First-principles data

formula & space group & case & method & remark & result & observed \\
\hline
15R-SiC & #160 & (11$\bar{2}$0) face, SiC termination above SiC, from the bulk band edges & HSE06 & - & CBM depth below vacuum 3.61 eV & SiC (6H, P63mc): electron affinity 3.7 eV (300 K) \\
Bi2GeO5 & Cmc21 & interstitial Ge & HSE06 & further charges may be stable & PL FWHM (300 K, hole capture, initial charge +3) 0.73 eV & - \\
tetragonal MgF$_{2}$ & - & magnesium self-interstitial (Mg$_\text{i}$) & HSE06 & further charges may be stable & ε(2+/0) − E$_{v}$ 8.16 eV; E$_{c}$ − ε(2+/0) 1.31 eV & - \\
Ag2BeGeSe4 & I-4 & Sb on Ge's site & r2SCAN with HSE06 band edges & - & zero-phonon line for hole capture in charge state 0 0.93 eV; relaxation energy for hole capture in charge state 0 0.28 eV; mean phonon energy of the q → q + 1 hole-capture transition with q = 0 23 meV; lower-bound estimate of the Huang–Rhys parameter S for hole trapping in charge state 0 12.2; ΔE$_{b}$ (classical, nonradiative hole capture, q = 0) 0.37 eV; PL band maximum ħω_max for radiative capture of a VBM hole in charge state 0 0.65 eV & - \\
anatase TiO$_{2}$ & - & titanium-site niobium (Nb$_\text{Ti}$) & r2SCAN with HSE06 band edges & - & E$_{c}$ − ε(+/0) 0.00 eV & TiO2 (phase not stated): defect level below the conduction band 0.2 eV (for Nb, donor, impurity ionisation energy) \\
Ti$_{2}$O(PO$_{4}$)$_{2}$ & #2 & oxygen-site fluorine (F$_\text{O}$), Wyckoff position 2i (0.25, 1.0, 0.11) & HSE06 & further charges may be stable & ε(+/0) − E$_{v}$ 3.77 eV; E$_{c}$ − ε(+/0) 1.03 eV & - \\
Sn$_{2}$H$_{3}$CPO$_{3}$Cl$_{2}$ & #2 & (01$\bar{1}$) face, H (out of SnH) termination above HC (out of HCOCl), Sn, H, O, a half-occupied layer of P$_{2}$O$_{2}$, OCl (out of HCOCl), Cl, Sn (out of SnH) and SnH, from the bulk band edges & r2SCAN+rVV10 & - & CBM depth below vacuum 1.85 eV & - \\
YMoB$_{4}$ & #55 & (010) face, B termination above B and Y & r²SCAN & - & tensile surface stress τ averaged over in-plane directions -0.4 N/m & - \\